DFT results

GGA-PBEsol run on monoclinic Nb₃WO₈ [P2/m], -3% uniaxial strain along [010] finished: volume = 11.3 Å³ per atom